Computed values

compound, space group, system, theory, remark, result
F-doped Σ7 (321)[-111] symmetric tilt grain boundary of fcc Ir, -, "substitutional solute on the Ir site, 3.62 atoms nm⁻²", LAK + Landauer transport, the same calculation in r2SCAN missed its lab check on pure metals' clean boundaries; the solute changed the boundary's structure; may not be converged, impurity-induced excess boundary resistance (resistance × area) 0.114 fΩ m²; ASR (area-specific resistance) 0.931 fΩ m²; average electron reflection coefficient 64.7 %; specific Landauer conductance (per unit area) 0.6957 ×10¹⁵ S/m²
amorphous InGaZnO_x (In/Ga/Zn molar ratio 2/1/2), -, "O atom (bonded to 1 In and 2 Ga; 2.69 Å from the defect) at interstitial H (charge -1; as H on metal; nearest metals Ga at 1.7 Å, In at 1.8 Å, Zn at 3.0 Å, In at 3.0 Å and Zn at 3.1 Å)", r2SCAN, such values missed their lab check; a learned potential made the glass; usually not the lowest form at this charge; includes a lasting rearrangement of the glass, oxygen-17 quadrupolar coupling C_Q 5.20 MHz; EFG asymmetry parameter η 0.46
low-density amorphous InGaZnO4 (5.53 g/cm³), -, "O atom (neighbours Ga at 1.83 Å (which has 4 O), Ga at 1.89 Å (4 O), In at 2.20 Å (6 O)), defect-free quenched configuration #5, spectral broadening 1 eV, measured ZnO peak used as the energy calibration standard", r2SCAN with a full core hole, such values missed their lab check; a learned potential made the glass, onset energy of the oxygen K-edge NEXAFS spectrum at the 0.25 Mb level 532.49 eV; intensity-weighted mean energy of the O K-edge absorption (528–548 eV) 538.42 eV; O K-edge XAS peak position (1st of 2 peaks) 534.4 eV; O K-edge XAS peak position (peak 2 of 2) 536.6 eV
N(CH3)2 adsorbed on the Al-terminated NiAl(100) surface, -, -, rev-vdW-DF2, this method missed its lab check, "formation energy relative to CH4(g), NH3(g) and H2(g) 0.38 eV"
cobalt monosilicide, "P213, cubic", "bound S–vacancy pair, with the vacancy on the Si site,, S with 7 Co and 6 Si neighbors, incl. vacancy formation, μ_S from H2S with H2 released, μ_Si from pure Si", PBEsol on rescaled r2SCAN geometries, not checked against measurements, solution energy without ZPE correction 2.21 eV; impurity solution energy after r2SCAN zero-point correction 2.13 eV
alpha-tin monoxide, -, "complex formed by a missing Sn atom and a H interstitial, charge -1, C1 but nearly Cs symmetry, local vibrational mode: the highest of 3, mainly a stretch of O-H", r2SCAN, -, ν_harm 3649 cm⁻¹; harmonic frequency with the defect's H replaced by D 2655 cm⁻¹; harmonic vibrational frequency with ¹⁸O substituted for ¹⁶O at an O site 0.97 Å from the defect H atom 3638 cm⁻¹
gaseous Hf(OMe)4(py), -, name: tetramethoxo(pyridine)hafnium, r2SCAN-D4//ωB97X-D3(BJ), not checked against measurements, vertical ionization potential 8.00 eV; adiabatic IE 7.64 eV; EA_ad 0.62 eV; vertical electron detachment energy of the anion 1.10 eV
"AlN(10-10), with one OH on each top Al and one H on each top N", -, "etch step *Al + *NH + HF(g) + HF(g) → *Al-F + *NH-H + HF(g) (HF splitting its H-F bond over Al and NH, with a second HF as the proton's relay), 0.93 nm² cell", RPBE//r2SCAN+rVV10, "not checked against measurements; other bonds change too; the surface is metastable, as it has a lower form", energy of reaction for infinitely separated reactants and products 0.53 eV; relative energy of the adsorbed product state (separated reactants = 0) 0.17 eV; desorption energy E_des of the volatile product 0.36 eV
amorphous InGaZnO_x (In/Ga/Zn molar ratio 2/1/3), -, "Zn atom (bonded to 4 O; 3.72 Å from the defect) at an O vacancy holding two H (charge +2; as one H on metal and a hydroxyl; the missing O was bonded to 3 In and 1 Zn; nearest metals In at 2.0 Å, Zn at 2.3 Å, In at 2.4 Å, In at 2.8 Å and Zn at 2.8 Å)", LAK on r2SCAN geometries, such values missed their lab check; a learned potential made the glass, C_Q(⁶⁷Zn) 44.1 MHz
ordered Ga0.5Al0.5Sb, "P-4m2, tetragonal", "W replacing Al, chemically ordered alloy", r2SCAN+rVV10, -, "net atomic charge of W from Bader analysis, defect charge state +1 0.57 e; net atomic charge of W from Bader analysis, defect charge state -1 0.40 e"
copper dialuminide, "I4/mcm, tetragonal", "interstitial N paired with Ti substituting for Al, θ-phase, 96 lattice sites per supercell, pair distance 1.92 Å, sharing 1 host neighbour, N sitting next to 3 Al atoms", r2SCAN, -, minimum N-Al distance 1.88 Å
lone Y ad-atom on Hf(0001), -, -, RPBE, the same calculation in r2SCAN+rVV10 missed its lab check on barriers; the slab's magnetism may be an artefact, Ea for hopping along the fast-diffusion direction 0.091 eV
gas-phase abstraction Rh(EtCp)(chd) + OH → Rh(cyclo[C(CHCH3)CHCHCHCH])(chd) + H2O, -, "chd: 1,3-cyclohexadiene", ωB97X-D3(BJ), -, entropy change of the reaction at 298 K and 1 bar 25.1 J/(mol K); ΔZPE_rxn -4.8 kJ mol⁻¹
Ge (Fd-3m) substitutionally doped with 1.4×10²¹ cm⁻³ Cd (3.12 at.%), -, "neutral dopants in a periodic supercell, undoped r2SCAN lattice parameters, without SOC, CBM taken at L", LAK on r2SCAN geometries, not checked against measurements, depth of EF below the valence-band edge for rigid undoped-host bands with the same hole count 0.717 eV; rigid-band density of states at the Fermi level of the undoped host at the same hole concentration 7e+21 per eV per cm³
surface reaction Al(CH3)3F_ads → Al(CH3)3_ads + F_ads on single-crystal Ru(0001), -, -, r2SCAN+rVV10//rev-vdW-DF2, the same calculation in rev-vdW-DF2 missed its lab check; a bond is so stretched that an adsorbate may be little more than its pieces; a pose with a barely broken bond is lower; no saddle was found on the path; further bonds break past the saddle; the top lies below the separated reactants or products, "barrier along the proposed path, relative to the adsorbed reactant 1.22 eV"
a free-standing (111) film of 6 cation layers cut from polar orthorhombic (Pca21) Hf0.5Zr0.5O2, -, "polar axis c, Hf and Zr in alternate planes, with 1 × (OH⁻ added on the positive face and H⁺ added on the negative face), doped with 1 La for Hf and 1 interstitial H per 45 Å² cell, dopants in the outermost cation layer at the polarization's positive face", LDA on r2SCAN+rVV10 geometries, the same calculation in r2SCAN+rVV10 missed its lab check, energy change on moving La from the middle of the film to the given site (negative if favorable) -2.563 eV per La